First-principles data

the reaction of adsorbed Al(CH3)3 with adsorbed MoO2I2 to form adsorbed Al(CH3)3I and MoO2I on Mo(111) was studied in harmonic transition-state theory on r²SCAN+rVV10//rev-vdW-DF2 (remark: the same calculation in rev-vdW-DF2 missed its lab check on barriers; a bond is so stretched that an adsorbate may be little more than its pieces; the barrier may be far too high, as the path may not begin at the reactant's lowest pose; only an estimate, as no saddle converged; further bonds break past the saddle), where its log10 k_fwd (s⁻¹ per site, unit coverages) at 200 °C equals -24.2, its log10 k_fwd (s⁻¹ per site, unit coverages) at 300 °C equals -17.8 and its log10 k_fwd (s⁻¹ per site, unit coverages) at 400 °C equals -13.3. Ru(PF3)5(ads) → Ru(PF3)4(ads) + PF3(ads) on H-covered Ru(0001), initial H coverage 7.5 atoms nm⁻² (slab cell with a surface area of 1.59 nm²) was studied in harmonic transition-state theory on rev-vdW-DF2 (remark: this method missed its lab check on clean surfaces' barriers; the barrier may be too high, as the path starts above the reactants' lowest state; no saddle was found on the path; may be too fast, as any rise to the separated fragments isn't counted), where its log10 of the forward rate coefficient in s⁻¹ at 200 °C equals -0.8, its log10 of the forward rate coefficient in s⁻¹ at 300 °C equals 1.3, its log10 of the forward rate coefficient in s⁻¹ at 400 °C equals 2.9 and its log10 of the reactive sticking probability at 300 °C, assuming no blocking by the layer equals -11.8. the reaction SiH3Cl* → SiH2Cl* + H* on Si-terminated PtSi(011) (axes b < a < c) precovered with 3.8 CH3 per nm² (slab cell with a surface area of 1.58 nm²) was studied in harmonic transition-state theory on RPBE//rev-vdW-DF2 (remark: the reactant is unbound in this method, so this means little), where its log10 of the forward rate coefficient in s⁻¹ at 200 °C equals 10.3, its log10 of the forward rate coefficient in s⁻¹ at 300 °C equals 10.5 and its log10 of the forward rate coefficient in s⁻¹ at 400 °C equals 10.6. Within harmonic transition-state theory on rev-vdW-DF2, the reaction NiCp2* → Ni(Cp)* + (Cp)* on Ni/Si-terminated NiSi(010) (axes b < a < c) (remark: this method missed its lab check on barriers; the path may rise further; only an estimate, as no saddle converged) is found to have a log10 of the forward rate coefficient in s⁻¹ at 200 °C of 2.6, a log10 of the forward rate coefficient in s⁻¹ at 300 °C of 4.3, a log10 of the forward rate coefficient in s⁻¹ at 400 °C of 5.4, a lg(k_rev/s⁻¹) at 300 °C, site-normalised, unit coverages of -17.0 and a log10 of the reactive uptake coefficient per gas-surface collision at T = 300 °C of 0.0. Within harmonic transition-state theory on optB88-vdW//rev-vdW-DF2, the reaction SiH3N(CH3)2* → N(CH3)2* + SiH3* on Si-terminated tetragonal MoSi2(112) precovered with 3.6 (Cp) per nm² (slab cell with a surface area of 1.65 nm²) (remark: the same calculation in rev-vdW-DF2 missed its lab check on clean surfaces' barriers; the layer rearranges into a higher form than its reference, and a lower one may exist; the search may have missed a lower arrangement of the layer; may be too fast, as any rise to the separated fragments isn't counted) is found to have a log10 of the forward rate coefficient in s⁻¹ at 200 °C of -5.9, a log10 of the forward rate coefficient in s⁻¹ at 300 °C of -3.1, a log10 of the forward rate coefficient in s⁻¹ at 400 °C of -1.1 and a log10 of the reactive sticking probability at 300 °C, assuming no blocking by the layer of -15.2. Within harmonic transition-state theory on optB88-vdW//rev-vdW-DF2, RuCl2(CO)3* → RuCl(CO)3* + Cl* on Ru/Si-terminated CsCl-type RuSi(110) with 14.4 Si/nm² preadsorbed (slab cell with a surface area of 0.97 nm²) (remark: the same calculation in rev-vdW-DF2 missed its lab check on clean surfaces' barriers; the surface itself rearranges; may be too fast, as any rise to the separated fragments isn't counted) is found to have a log10 of the forward rate coefficient in s⁻¹ at 200 °C of 6.5, a log10 of the forward rate coefficient in s⁻¹ at 300 °C of 7.6, a log10 of the forward rate coefficient in s⁻¹ at 400 °C of 8.4 and a log10 of the reactive uptake coefficient per gas-surface collision at T = 300 °C of 0.0. SiH3Cl* → SiH3* + Cl* on the Si-terminated Mo3Si(110) surface with 3.7 PF3/nm² preadsorbed (slab cell with a surface area of 1.35 nm²) was studied in harmonic transition-state theory on r²SCAN+rVV10//rev-vdW-DF2 (remark: the same calculation in rev-vdW-DF2 missed its lab check on clean surfaces' barriers; the layer rearranges into a higher form than its reference, and a lower one may exist), where its log10 of the forward rate coefficient in s⁻¹ at 200 °C equals 8.5, its log10 of the forward rate coefficient in s⁻¹ at 300 °C equals 9.2, its log10 of the forward rate coefficient in s⁻¹ at 400 °C equals 9.7, its lg(k_rev/s⁻¹) at 300 °C, site-normalised, unit coverages equals 8.8 and its log10 of the reactive sticking probability at 300 °C, assuming no blocking by the layer equals -0.1. the reaction HCHO* → HCO* + H* on Ir(111) precovered with 1.9 (Cp) per nm² (1.61 nm² cell) was studied in harmonic transition-state theory on optB88-vdW//rev-vdW-DF2 (remark: the same calculation in rev-vdW-DF2 missed its lab check on clean surfaces' barriers; the layer has a lower arrangement that the search missed; the saddle is mainly another motion than the bond's breaking), where its log10 of the forward rate coefficient in s⁻¹ at 200 °C equals 11.6, its log10 of the forward rate coefficient in s⁻¹ at 300 °C equals 11.9, its log10 of the forward rate coefficient in s⁻¹ at 400 °C equals 12.0 and its lg(k_rev/s⁻¹) at 300 °C, site-normalised, unit coverages equals 5.6. dissociation of adsorbed CH3C(CH3)NC(CH3)NCH(CH2)CH2 into CH3C(CH2)NC(CH3)NCH(CH2)CH2* and H* on Al-terminated NiAl(100) was studied in harmonic transition-state theory on RPBE//rev-vdW-DF2, where its log10 of the forward rate coefficient in s⁻¹ at 200 °C equals 2.5, its log10 of the forward rate coefficient in s⁻¹ at 300 °C equals 4.4, its log10 of the forward rate coefficient in s⁻¹ at 400 °C equals 5.8 and its lg(k_rev/s⁻¹) at 300 °C, site-normalised, unit coverages equals 1.6. Within harmonic transition-state theory on RPBE//rev-vdW-DF2, the reaction Al(C2H5)3* → Al(C2H5)2* + C2H5* on Al/Sc-terminated Al3Sc(111) precovered with 2.5 Me-amd per nm² (2.03 nm² cell, Me-amd: N,N'-dimethylacetamidinate) (remark: the layer rearranges into a higher form than its reference, and a lower one may exist; may be too fast, as any rise to the separated fragments isn't counted; the reactant is unbound in this method, so this means little) is found to have a log10 of the forward rate coefficient in s⁻¹ at 200 °C of 6.3, a log10 of the forward rate coefficient in s⁻¹ at 300 °C of 7.5 and a log10 of the forward rate coefficient in s⁻¹ at 400 °C of 8.3. the reaction CHCHO* → CHCO* + H* on Rh(100) was studied in harmonic transition-state theory on rev-vdW-DF2 (remark: this method missed its lab check on barriers), where its log10 of the forward rate coefficient in s⁻¹ at 200 °C equals 7.9, its log10 of the forward rate coefficient in s⁻¹ at 300 °C equals 8.8, its log10 of the forward rate coefficient in s⁻¹ at 400 °C equals 9.5 and its lg(k_rev/s⁻¹) at 300 °C, site-normalised, unit coverages equals 5.2. the reaction Hf(CH3NCH2)(N(CH3)2)2(Cp)* → Hf(N(CH3)2)2(Cp)* + CH3NCH2* on Hf/N-terminated HfN(100) was studied in harmonic transition-state theory on RPBE//rev-vdW-DF2 (remark: only an estimate, as no saddle converged), where its log10 of the forward rate coefficient in s⁻¹ at 200 °C equals -0.8, its log10 of the forward rate coefficient in s⁻¹ at 300 °C equals 1.4, its log10 of the forward rate coefficient in s⁻¹ at 400 °C equals 2.9 and its lg(k_rev/s⁻¹) at 300 °C, site-normalised, unit coverages equals -1.6. Within harmonic transition-state theory on optB88-vdW//rev-vdW-DF2, CH2CCH(ads) → CH2CC(ads) + H(ads) on Al/Cu-terminated η2-CuAl(001) in the b < c < a axis setting (remark: the same calculation in rev-vdW-DF2 missed its lab check on barriers) is found to have a log10 of the forward rate coefficient in s⁻¹ at 200 °C of 1.3, a log10 of the forward rate coefficient in s⁻¹ at 300 °C of 3.4, a log10 of the forward rate coefficient in s⁻¹ at 400 °C of 4.9 and a lg(k_rev/s⁻¹) at 300 °C, site-normalised, unit coverages of 6.9. H2* → 2 H* on aluminum/iridium-terminated IrAl(110) precovered with 8.8 CH3* per square nanometre (slab cell with a surface area of 1.02 nm²) was studied in harmonic transition-state theory on RPBE//rev-vdW-DF2 (remark: the barrier may be too low, as DFT didn't follow the whole path), where its log10 of the forward rate coefficient in s⁻¹ at 200 °C equals -8.0, its log10 of the forward rate coefficient in s⁻¹ at 300 °C equals -5.0, its log10 of the forward rate coefficient in s⁻¹ at 400 °C equals -2.9, its lg(k_rev/s⁻¹) at 300 °C, site-normalised, unit coverages equals -4.3 and its log10 of the reactive sticking probability at 300 °C, assuming no blocking by the layer equals -17.3. Within harmonic transition-state theory on rev-vdW-DF2, the reaction cyclo[CH(SiCl)CHCHCHCH]* → (Cp)* + SiCl* on Si/Ti-terminated Ti5Si3(0001) (remark: this method missed its lab check on barriers; the program warned about an electronic state; only an estimate, as no saddle converged) is found to have a log10 of the forward rate coefficient in s⁻¹ at 200 °C of 13.0, a log10 of the forward rate coefficient in s⁻¹ at 300 °C of 13.1, a log10 of the forward rate coefficient in s⁻¹ at 400 °C of 13.1 and a lg(k_rev/s⁻¹) at 300 °C, site-normalised, unit coverages of 4.1. Within harmonic transition-state theory on r²SCAN+rVV10//rev-vdW-DF2, splitting of Ru(CH3)Cl(CO)3* into RuCl(CO)3* + CH3* on the mixed aluminum/ruthenium-terminated RuAl(110) surface (remark: the same calculation in rev-vdW-DF2 missed its lab check on barriers; the slab's lower magnetic state isn't used) is found to have a log10 of the forward rate coefficient in s⁻¹ at 200 °C of 1.3, a log10 of the forward rate coefficient in s⁻¹ at 300 °C of 3.4, a log10 of the forward rate coefficient in s⁻¹ at 400 °C of 4.9 and a lg(k_rev/s⁻¹) at 300 °C, site-normalised, unit coverages of 1.7. the reaction Al(C2H5)(Cp)* → Al(C2H5)* + (Cp)* on Al-terminated D023-ZrAl3(110) was studied in harmonic transition-state theory on rev-vdW-DF2 (remark: this method missed its lab check on barriers; no saddle, as the path falls straight to the products), where its log10 of the forward rate coefficient in s⁻¹ at 200 °C equals 13.0, its log10 of the forward rate coefficient in s⁻¹ at 300 °C equals 13.1, its log10 of the forward rate coefficient in s⁻¹ at 400 °C equals 13.1 and its lg(k_rev/s⁻¹) at 300 °C, site-normalised, unit coverages equals 10.2. Within harmonic transition-state theory on r²SCAN+rVV10//rev-vdW-DF2, the reaction of adsorbed HfBr2 with adsorbed H to form adsorbed HfBr and HBr on the Si-terminated (210) surface of HfSi (lattice constants b < c < a) (remark: the same calculation in rev-vdW-DF2 missed its lab check on barriers; the saddle is mainly another motion than the bond's breaking) is found to have a log10 k_fwd (s⁻¹ per site, unit coverages) at 200 °C of -16.8, a log10 k_fwd (s⁻¹ per site, unit coverages) at 300 °C of -11.4, a log10 k_fwd (s⁻¹ per site, unit coverages) at 400 °C of -7.6 and a lg(k_rev/s⁻¹) at 300 °C, site-normalised, unit coverages of 11.7. splitting of CH2CHCH* into CH2CH* + CH* on the mixed nitrogen/titanium-terminated TiN(100) surface was studied in harmonic transition-state theory on optB88-vdW//rev-vdW-DF2 (remark: the same calculation in rev-vdW-DF2 missed its lab check on barriers), where its log10 of the forward rate coefficient in s⁻¹ at 200 °C equals -6.1, its log10 of the forward rate coefficient in s⁻¹ at 300 °C equals -2.8, its log10 of the forward rate coefficient in s⁻¹ at 400 °C equals -0.5 and its lg(k_rev/s⁻¹) at 300 °C, site-normalised, unit coverages equals 7.0. the step in which adsorbed cyclo[CH(SiCl3)CHCHCHCH] gives up Cl to the Si/Ti-terminated TiSi2(131) surface of the C54 phase (axes a < b < c), leaving cyclo[CH(SiCl2)CHCHCHCH]* was studied in harmonic transition-state theory on RPBE//rev-vdW-DF2, where its log10 of the forward rate coefficient in s⁻¹ at 200 °C equals 5.1, its log10 of the forward rate coefficient in s⁻¹ at 300 °C equals 6.4, its log10 of the forward rate coefficient in s⁻¹ at 400 °C equals 7.2, its lg(k_rev/s⁻¹) at 300 °C, site-normalised, unit coverages equals -9.3 and its log10 of the reactive uptake coefficient per gas-surface collision at T = 300 °C equals -11.0. Within harmonic transition-state theory on rev-vdW-DF2, the reaction SiN(CH3)2* + H* → HN(CH3)2* + Si* on Co/Si-terminated CoSi2(110) (remark: this method missed its lab check on barriers; the saddle is only one stage's, and another may be higher; DFT didn't follow the whole path) is found to have a log10 k_fwd (s⁻¹ per site, unit coverages) at 200 °C of -0.9, a log10 k_fwd (s⁻¹ per site, unit coverages) at 300 °C of 1.6, a log10 k_fwd (s⁻¹ per site, unit coverages) at 400 °C of 3.3 and a lg(k_rev/s⁻¹) at 300 °C, site-normalised, unit coverages of 6.8. CH3CH2CH2CH2* dissociation to CH3CH2CH2CH* + H* over Si-terminated TiSi(210) (lattice constants b < c < a) was studied in harmonic transition-state theory on r²SCAN+rVV10//rev-vdW-DF2 (remark: the same calculation in rev-vdW-DF2 missed its lab check on barriers; the barrier may be too low, as DFT didn't follow the whole path), where its log10 of the forward rate coefficient in s⁻¹ at 200 °C equals 6.4, its log10 of the forward rate coefficient in s⁻¹ at 300 °C equals 7.5, its log10 of the forward rate coefficient in s⁻¹ at 400 °C equals 8.3 and its lg(k_rev/s⁻¹) at 300 °C, site-normalised, unit coverages equals 4.6. the splitting of surface-bound Ta(CH2)(CH3) into surface-bound Ta(CH3) and CH2 on the nitrogen-terminated (10-11) face of the epsilon phase of TaN was studied in harmonic transition-state theory on rev-vdW-DF2 (remark: this method missed its lab check on barriers), where its log10 of the forward rate coefficient in s⁻¹ at 200 °C equals 6.9, its log10 of the forward rate coefficient in s⁻¹ at 300 °C equals 8.2, its log10 of the forward rate coefficient in s⁻¹ at 400 °C equals 9.1 and its lg(k_rev/s⁻¹) at 300 °C, site-normalised, unit coverages equals 8.8. Within harmonic transition-state theory on optB88-vdW//rev-vdW-DF2, SiH3Cl(a) → SiH3(a) + Cl(a) on Si-terminated t-WSi2(112) predosed to a coverage of 16.9 F atoms/nm² (slab cell with a surface area of 1.24 nm²) (remark: the same calculation in rev-vdW-DF2 missed its lab check on clean surfaces' barriers; the surface itself rearranges; the layer has a lower arrangement that the search missed; the layer rearranges into a higher form than its reference, and a lower one may exist; may include a further rebuilding of the surface) is found to have a log10 of the forward rate coefficient in s⁻¹ at 200 °C of -31.8, a log10 of the forward rate coefficient in s⁻¹ at 300 °C of -24.3 and a log10 of the forward rate coefficient in s⁻¹ at 400 °C of -19.0. Within harmonic transition-state theory on rev-vdW-DF2, the reaction Cu(P(CH3)3)(Cp)* → Cu(cyclo[CCHCHCHCH])(P(CH3)3)* + H* on Al-terminated θ-CuAl2(001) precovered with 6.6 CH3 per nm² (slab cell with a surface area of 1.83 nm²) (remark: this method missed its lab check on clean surfaces' barriers; the surface itself rearranges; the layer rearranges into a higher form than its reference, and a lower one may exist; may be too fast, as any rise to the separated fragments isn't counted) is found to have a log10 of the forward rate coefficient in s⁻¹ at 200 °C of 1.9, a log10 of the forward rate coefficient in s⁻¹ at 300 °C of 3.6 and a log10 of the forward rate coefficient in s⁻¹ at 400 °C of 4.8. Within harmonic transition-state theory on r²SCAN+rVV10//rev-vdW-DF2, the cleavage of SiH3Cl* into SiH3* and Cl* on the (100) face of Co/Si-terminated CoSi predosed with 1.3 iPr-amd per square nanometre (1.56 nm² cell, iPr-amd: N,N'-diisopropylacetamidinate) (remark: the same calculation in rev-vdW-DF2 missed its lab check on clean surfaces' barriers; it may split as it lands; the barrier may be too high, as the path starts above the reactants' lowest state; the slab's lower magnetic state isn't used) is found to have a log10 of the forward rate coefficient in s⁻¹ at 200 °C of 6.7, a log10 of the forward rate coefficient in s⁻¹ at 300 °C of 7.7 and a log10 of the forward rate coefficient in s⁻¹ at 400 °C of 8.5. dissociation of adsorbed CH3NCH2 into CH3NCH* and H* on Si-terminated Mo5Si3(110) was studied in harmonic transition-state theory on rev-vdW-DF2 (remark: this method missed its lab check on barriers; the barrier may be too low, as DFT didn't follow the whole path), where its log10 of the forward rate coefficient in s⁻¹ at 200 °C equals 3.3, its log10 of the forward rate coefficient in s⁻¹ at 300 °C equals 5.3, its log10 of the forward rate coefficient in s⁻¹ at 400 °C equals 6.6, its lg(k_rev/s⁻¹) at 300 °C, site-normalised, unit coverages equals 5.1 and its log10 of the reactive uptake coefficient per gas-surface collision at T = 300 °C equals 0.0. ring opening of adsorbed cyclo[CCHCHCHCH] to CHCHCHCHC* on Pt(111) was studied in harmonic transition-state theory on rev-vdW-DF2 (remark: this method missed its lab check on barriers), where its log10 of the forward rate coefficient in s⁻¹ at 200 °C equals 0.5, its log10 of the forward rate coefficient in s⁻¹ at 300 °C equals 2.8, its log10 of the forward rate coefficient in s⁻¹ at 400 °C equals 4.4 and its log10 of the reverse rate constant in s⁻¹ at 300 °C equals -1.8. Within harmonic transition-state theory on RPBE//rev-vdW-DF2, the surface reaction TaI(a) → Ta(a) + I(a) over Al-terminated Al3Ta(110) precovered by Al at 17.2 per nm² (slab cell with a surface area of 1.4 nm²) (remark: the surface itself rearranges; an adsorbed state may be short-lived; the barrier may be far too high, as the path may not begin at the reactant's lowest pose; only an estimate, as no saddle converged) is found to have a log10 of the forward rate coefficient in s⁻¹ at 200 °C of 3.3, a log10 of the forward rate coefficient in s⁻¹ at 300 °C of 5.0 and a log10 of the forward rate coefficient in s⁻¹ at 400 °C of 6.3. the transfer of CH3 from adsorbed Si(CH3)3(OC(CF3)(CHC(CF3)(O))) to the Cu(111) surface to leave adsorbed Si(CH3)2(OC(CF3)(CHC(CF3)(O))) was studied in harmonic transition-state theory on r²SCAN+rVV10//rev-vdW-DF2 (remark: the same calculation in rev-vdW-DF2 missed its lab check on barriers), where its log10 of the forward rate coefficient in s⁻¹ at 200 °C equals -5.2, its log10 of the forward rate coefficient in s⁻¹ at 300 °C equals -2.1, its log10 of the forward rate coefficient in s⁻¹ at 400 °C equals 0.2, its lg(k_rev/s⁻¹) at 300 °C, site-normalised, unit coverages equals 1.7 and its log10 of the reactive uptake coefficient per gas-surface collision at T = 300 °C equals -8.2.